Simulation summary

AuIn₇Nb₈F₄₈ in No. 148 by DFT-r2SCAN => net magnetization 0.00 μB/atom
Mg₈MnIn₇F₄₀ in No. 5 by DFT-r2SCAN (remark: the magnetic order is undecided) => net magnetization 0.07 μB/atom
RaSr7Nb16O32 in Cm by r²SCANh => net magnetization 0.00 μB/atom
orthorhombic CsCu₅S₃ by r²SCAN+rVV10 => net magnetization 0.00 μB/atom